DFT results

Formula, Symmetry, Theory, Result
monoclinic BaMgSe₂, "Cm, #8", LDA, volume 26.3 Å³/atom
Hf2TaCN2, I4mm, vdW-DF3-opt1, density of states within about 0.2 eV of the Fermi level 0.268 states/eV per atom